Calculated properties

formula, space group, case, theory, remark, result
SrGe2B2O8(001) surface, "Pnma, orthorhombic", "terminated by Ge2O2 over O, from the bulk band edges", r2SCAN, -, EA 3.17 eV
AgIn(Te1−xSex)2 (x = 0.625), "I-42d, tetragonal", substitutionally disordered alloy, r2SCAN+rVV10, -, V/N 29.6 Å³/atom
BiSb7Te12, "C2/m, monoclinic", "tellurium on the bismuth site (Te_Bi), in the growth that favours it most", r2SCAN+rVV10 with HSE06 band edges, further charges may be stable, formation energy (E_F = E_g/2) 0.57 eV
GaCrSe3, "Cmc21, orthorhombic", -, HSE06, -, calculated monolayer bandgap E_g 1.73 eV
β-Ga2O3, C2/m, Be on Ga's site next to Be on Ga's site, r2SCAN, the host may rearrange around Be_Ga–Be_Ga(+1), "binding energy of the complex ((Be_Ga-Be_Ga)[+] from Be_Ga[0] + Be_Ga[+], positive if bound) 0.26 eV"
FeScO2Br2, "Pmm2, orthorhombic", -, HSE06, -, calculated monolayer bandgap E_g 2.75 eV
B20 osmium monosilicide(111) surface, -, "terminated by a half-occupied layer of Os over Si, from the bulk band edges", HSE06, -, ionization potential 5.32 eV
AgCuAl2O4, P-6m2, "Er on Ag's site, in the growth that favours it most", r2SCAN with HSE06 band edges, further charges may be stable, formation energy E_f of the defect with charge +2 for a Fermi level at the top of the valence band 4.08 eV; formation energy E_f of the defect with charge +1 for a Fermi level at the top of the valence band 5.18 eV; formation energy E_f of the defect with charge 0 for a Fermi level at the top of the valence band 6.79 eV
Sr2Zn4InGe3(112) surface, "P-4m2, tetragonal", terminated by Ge over Zn, r2SCAN, -, surface energy 0.70 J m⁻²
hafnon (hafnium(IV) silicate), -, "fluorine atom occupying an oxygen lattice site (F_O), in the growth that favours it most", r2SCAN with HSE06 band edges, -, formation energy E_f of the defect with charge +1 for a Fermi level at the top of the valence band -3.30 eV; formation energy E_f of the defect with charge -1 for a Fermi level at the top of the valence band 7.49 eV
zinc metavanadate, "Pbcn, orthorhombic", molybdenum atom occupying a vanadium lattice site (Mo_V), DD-RSH-CAM, -, (0/+) CTL above the VBM 2.42 eV; (0/+) CTL below the CBM 1.78 eV
copper germanium telluride, "Imm2, orthorhombic", isolated Se solute atom, r2SCAN+rVV10, it replaces Te, heat of solution ΔH_sol at the solubility limit 0.08 eV; volume difference relative to the pure host -10.8 Å³ per solute atom
Mg2HgTe3, "Cc, monoclinic", "lithium atom occupying a magnesium lattice site (Li_Mg), site 4a at 0.0 0.25 0.5, in the growth that favours it most", r2SCAN+rVV10 with HSE06 band edges, further charges may be stable, formation energy (E_F = E_g/2) 0.25 eV
ordered AgInTe1.5S0.5, "C2, monoclinic", "fluorine atom occupying a tellurium lattice site (F_Te), site 2a at 0 0.73 0, in the growth that favours it most", r2SCAN+rVV10 with HSE06 band edges, further charges may be stable, formation energy (E_F = E_g/2) 1.28 eV
orthorhombic scandium(III) molybdate, -, zirconium atom occupying a scandium lattice site (Zr_Sc), r2SCAN with HSE06 band edges, further charges may be stable, zero-phonon line (ZPL) for hole capture at q = 0 3.95 eV; structural relaxation energy after a defect of charge 0 captures a hole 1.07 eV; mean energy of the phonons coupled to hole capture by a centre of charge 0 96 meV; lower-bound Huang-Rhys factor for capture of a hole by the defect with charge 0 11.1; classical hole capture barrier from the configuration coordinate diagram (initial charge 0) 1.94 eV; peak emission energy E_em for hole capture at charge 0 (if radiative) 2.88 eV
Sr4CaO5, I4/m, "O vacancy, site 2b at 0 0 0.5, in the growth that favours it most", r2SCAN with HSE06 band edges, further charges may be stable, formation energy (E_F = E_g/2) -0.62 eV